First-principles data

With HSE, we obtain for Hf replacing Ge in triclinic Ge4SeS3 (P-1, No. 2) (an ordered alloy, on the 2i site with 3 S neighbours at a mean 2.44 Å) (remark: spin-orbit coupling matters here, and is left out; a less sure level; less sure for a partly filled d or f shell) a charge-state transition level (+2/+1) referenced to the VBM of 0.88 eV, a charge-state transition level (+2/+1) under the CBM of 0.76 eV, a charge-state transition level (+1/0) referenced to the VBM of 1.22 eV and a charge-state transition level (+1/0) under the CBM of 0.42 eV.

Calculations on an N atom (in NH2; bonded to 2 H, and to 2 Ga of the surface) of the adsorbed product of the step NH3 → NH2* + H* (NH3 dissociates at a bond to H) on pristine GaN(10-10) (coverage 1.01 per nm²) with r2SCAN+rVV10 (remark: the product may have lower forms) yield a bond distance R(N–H) of 1.02 Å, a shortest adsorbate–surface N–Ga distance of 2.03 Å, a longest N–Ga bond length to the surface of 2.15 Å and a vertical distance above the highest heavy atom of the adsorbate-free surface of 1.5 Å.

With r2SCAN+rVV10 on r2SCAN geometries, we obtain for an extra Y atom in amorphous In2O3 (charge +3, Fermi level at mid-gap, mean over cells' lowest sites) (remark: not checked against measurements; a learned potential made the glass) a dissolution energy relative to bulk Y of -8.89 eV and a solution energy relative to a free yttrium atom of -13.23 eV.

With r2SCAN+rVV10, we obtain for ferroelectric orthorhombic ZrO2 (space group Pca21) with 3.12% of the anion sites occupied by S (stress-free, Zr32O62S2 cell, uniform polarization reversal with the polar and spacer layers swapping roles) (remark: this method missed its lab check; real films switch at far lower fields) an ideal coercive field from the steepest point of the switching energy profile, forward of 12.1 MV/cm and an intrinsic coercive field for backward switching, from the steepest slope of the energy path of 7.9 MV/cm.

With r2SCAN+rVV10, we obtain for zinc blende GaN with Zn on 16.7% of the cation sites and Ge on 16.7% of the cation sites (stress-free, one quasi-random Ga32Zn8Ge8N48 cell) a V per cation of 22.68 Å3.

Calculations on vacancy-mediated Be diffusion in hexagonal Hf (P6_3/mmc, No. 194) (on Hf's site, paired with a vacancy of Hf) with r²SCAN yield a Be magnetic moment at the saddle point of 0 μ_B, a relaxation volume ΔV_rel at the transition state of -15.3 Å3 and a minimum Be-Hf distance at the transition state of 2.64 Å.

With r2SCAN on r2SCAN+rVV10 geometries, we obtain for an F atom (bonded to Si of the surface; one of 3 alike) of reacted ClF3 (split into Cl (on Si) and 3 × F (on Si)) on Si(110) surface with each outermost Si atom capped by one H atom (coverage 0.80 per nm²) (remark: other products may be lower) a ground-state Bader charge of F of -0.84 e, a Bader atomic charge q(F) in the core-hole final state, hole charge counted of -0.03 e, an adsorbate's uptake of Bader electrons in response to core ionisation (overstates the charge transfer) of 0.14 and a CLS_max − CLS_min for F 1s over like atoms (initial state) of 0.12 eV.

With rev-vdW-DF2//r2SCAN+rVV10, we obtain for InP (110) surface, bare before adsorption, with 12.2 × 10¹⁴ I atoms/cm² adsorbed (1.47 nm² cell) (remark: a lower structure may exist; a rebuilt layer, which a real surface needn't reach; r2SCAN+rVV10 missed its lab check on level shifts) a shift of the vacuum level from the unmodified surface, relative to the potential deep in the slab of 0.85 eV.

Calculations on a W substitutional in cubic diamond (C) (net spin 0 μB at charge +2 and 1 μB at charge +1) with DD-r2SCAN (remark: such values missed their lab check) yield an E_em^vert (e⁻ capture, initial q = +2) of 4.22 eV and a vertical valence-band-to-defect transition energy, initial charge +2 of 1.36 eV.

Calculations on the band of the bend of OH bonded to Si (mixed with the motion of the slab's own bonds; the lower in wavenumber of 2 such; one mode per cell) at the reacting site before the step O-H* + Si2Cl6 → O-Si(SiCl3)Cl2* + HCl (SiCl3 = trichlorosilyl) on a-SiO2 terminated by OH at an areal density of 4.1 nm⁻² (1.5 nm² cell) with rev-vdW-DF2 (remark: such values missed their lab check in r2SCAN+rVV10; one small patch, and a learned potential made the glass; less sure, as it couples to atoms that were held) yield a harmonic frequency ω of 817 1/cm.

Calculations on H replacing C in 4H-SiC (4H polytype, quasi-cubic (k) C site, charge -1, H relaxed off the site, no free-carrier scattering, 1e20 defects/cm³) with HSE06 (partly with r2SCAN force constants) + T-matrix and Boltzmann transport (remark: the same calculation in r2SCAN missed its lab check on dopants that give free carriers; the defect's scattering is probably a little low; from a small supercell, whose images affect the defect strongly; rough, as an atom is too loosely held to be harmonic) yield a lattice thermal conductivity perpendicular to the c axis at room temperature of 93.3 W/(m K) and a c-axis lattice thermal conductivity κ_L at room temperature of 99.4 W/(m K).

Calculations on Rh on Ga's site in InGaZnO4 (P2/m) (Ga and Zn ordered in rows, charge -1, spin 1/2, about Cs symmetry, nucleus: Zn with 4 O at 1.95 to 1.99 Å, 3.14 Å from the atom with the most spin, mean of 2 alike) with HSE (remark: the isotropic part lacks core polarization) yield a ⁶⁷Zn Fermi contact parameter a of -5.01 MHz and a Zn-67 anisotropic HFCC A_dip (A∥ = A_iso + 2A_dip) of -0.67 MHz.